First-principles data

the reaction HCOOH* → HCOO* + H* on Mo(321) precovered with 5.4 I per nm² (1.11 nm² cell) was studied in harmonic transition-state theory on rev-vdW-DF2 (remark: this method missed its lab check on clean surfaces' barriers; any barrier to entering the layer is left out), where its log10 of the reactive sticking probability at 300 °C, assuming no blocking by the layer equals -1.6.